Simulation summary

crystal  space group  system  experiment  method  remark  result
Nb5In3  Cmmm  -  -  PBEsol  -  density 9.026 g/cm³; mean distance to the nearest neighbour 2.887 Å; lattice constant a 8.910 Å; lattice constant b 8.931 Å; lattice constant c 3.741 Å; mean distance from the Nb site to its 12 nearest neighbours 2.987 Å
In3Te2S2  C2/m, #12  -  -  PBEsol  -  density 5.711 g/cm³; mean distance to the nearest neighbour 2.734 Å; lattice constant a 15.17 Å; lattice constant b 4.009 Å; lattice constant c 6.991 Å; β of the conventional cell 114.7 °
SnTiS3Te  P3m1, #156  -  -  r2SCAN+rVV10  -  density 4.631 g/cm³; mean distance to the nearest neighbour 2.576 Å; lattice constant a 3.632 Å; lattice constant c 12.25 Å; mean distance from the Ti site to its 6 nearest neighbours 2.479 Å
La2CAt2  P-3m1  -  -  r2SCAN+D3(BJ)  -  density 7.163 g/cm³; mean distance to the nearest neighbour 3.010 Å; lattice constant a 4.130 Å; lattice constant c 11.14 Å; mean distance from the La site to its 3 nearest neighbours 2.779 Å
ZrTaTi6  Amm2, #38  -  -  r2SCAN  -  density 6.425 g/cm³; mean distance to the nearest neighbour 2.839 Å; lattice constant a 4.612 Å; lattice constant b 6.262 Å; lattice constant c 10.01 Å; mean distance from the Ti site to its first shell of neighbours 3.047 Å
TaGe2  Pnma  -  TaGe2 (CrSi2 type, P6222): density 11.392 g/cm³ (X-ray density)  r2SCAN  -  density 10.73 g/cm³; mean distance to the nearest neighbour 2.628 Å; lattice constant a 6.490 Å; lattice constant b 3.480 Å; lattice constant c 8.944 Å; mean distance from the Ta site to its 9 nearest neighbours 2.747 Å
CaSbAsO6  P312  -  -  r2SCAN  -  density 4.918 g/cm³; mean distance to the nearest neighbour 1.924 Å; lattice constant a 5.059 Å; lattice constant c 5.068 Å; mean distance from the Ca site to its 6 nearest neighbours 2.395 Å
Hg2Zn3Se3Te2  Cm  -  -  HSE06  -  density 6.520 g/cm³; mean distance to the nearest neighbour 2.551 Å; lattice constant a 14.20 Å; lattice constant b 4.278 Å; lattice constant c 10.51 Å; β of the conventional cell 119.6 °
L12 Au3Cu  -  ε_biax = -1% in the (110) plane  -  r2SCAN  -  density 16.92 g/cm³; mean distance to the nearest neighbour 2.810 Å; shortest distance from Cu to its first shell of neighbours 2.810 Å; longest distance from Cu to its first shell of neighbours 2.877 Å; strain normal to the (110) plane 1.391 %
CuGa2Te4  Ama2, #40  -  -  r2SCAN  -  density 5.757 g/cm³; mean distance to the nearest neighbour 2.587 Å; lattice constant a 8.305 Å; lattice constant b 8.434 Å; lattice constant c 11.75 Å
ordered In0.25Ga0.5Al0.25P  P-42m, #111  -  -  HSE06  -  density 3.893 g/cm³; mean distance to the nearest neighbour 2.396 Å; lattice constant a 5.565 Å; lattice constant c 5.581 Å; mean distance from the P site to its 4 nearest neighbours 2.413 Å
LuTaSe4  P2/c, #13  -  -  r2SCAN  -  density 7.576 g/cm³; mean distance to the nearest neighbour 2.564 Å; lattice constant a 6.473 Å; lattice constant b 6.946 Å; lattice constant c 6.726 Å; β of the conventional cell 103.1 °
Sc4RhCu3  P4/mmm, #123  -  -  r2SCAN  -  density 5.827 g/cm³; mean distance to the nearest neighbour 2.793 Å; lattice constant a 3.231 Å; lattice constant c 12.92 Å; mean distance from the Rh site to its 8 nearest neighbours 2.789 Å
Co3AlNi4  P2/m, #10  -  -  PBEsol  -  density 8.536 g/cm³; mean distance to the nearest neighbour 2.415 Å; lattice constant a 4.936 Å; lattice constant b 3.498 Å; lattice constant c 5.460 Å; β of the conventional cell 115.2 °
W4Fe5Ge  P4/mmm, #123  -  -  r2SCAN  -  density 13.52 g/cm³; mean distance to the nearest neighbour 2.574 Å; lattice constant a 3.019 Å; lattice constant c 14.65 Å; mean distance from the W site to its 8 nearest neighbours 2.596 Å
BaMnFeP2O8  R3, #146  -  -  r2SCAN  not the ground state  density 4.491 g/cm³; mean distance to the nearest neighbour 1.733 Å; lattice constant a 4.928 Å; lattice constant c 23.11 Å; mean distance from the Mn site to its 6 nearest neighbours 2.167 Å
Cu2PbSe2Te  Imm2, #44  -  -  r2SCAN  -  density 6.605 g/cm³; mean distance to the nearest neighbour 2.482 Å; lattice constant a 4.148 Å; lattice constant b 12.72 Å; lattice constant c 5.907 Å; mean distance from the Pb site to its 4 nearest neighbours 2.868 Å
AuNi2VS4  P-42m, #111  -  -  r2SCAN  -  density 5.108 g/cm³; mean distance to the nearest neighbour 2.251 Å; lattice constant a 5.321 Å; lattice constant c 5.668 Å; mean distance from the Au site to its 4 nearest neighbours 2.499 Å
Mg6SnSiNF  F-43m, #216  -  -  r2SCAN  -  density 3.297 g/cm³; mean distance to the nearest neighbour 2.302 Å; lattice constant a 8.689 Å; mean distance from the Mg site to its 2 nearest neighbours 2.172 Å
Ag2BiGaSe4  P1, #1  Cm-type ordering  -  r2SCAN  -  density 7.410 g/cm³; mean distance to the nearest neighbour 2.678 Å
TiW6Al  R-3m  -  -  r2SCAN  -  density 15.59 g/cm³; mean distance to the nearest neighbour 2.712 Å; lattice constant a 4.459 Å; lattice constant c 21.86 Å; mean distance from the Ti site to its 8 nearest neighbours 2.718 Å
IrTi7  Fmmm, #69  -  -  r2SCAN  -  density 6.614 g/cm³; mean distance to the nearest neighbour 2.658 Å; lattice constant a 5.415 Å; lattice constant b 8.921 Å; lattice constant c 10.96 Å; shortest distance from Ir to another atom 2.574 Å
Sc2In3YP6  P3m1, #156  -  -  r2SCAN  -  density 4.774 g/cm³; mean distance to the nearest neighbour 2.723 Å; lattice constant a 3.888 Å; lattice constant c 18.84 Å; mean distance from the P site to its 6 nearest neighbours 2.740 Å
Ba2MnSeO6  P4/mmm  -  -  r2SCAN  not the ground state  density 6.562 g/cm³; mean distance to the nearest neighbour 2.149 Å; lattice constant a 4.011 Å; lattice constant c 7.934 Å; mean distance from the Se site to its 6 nearest neighbours 2.000 Å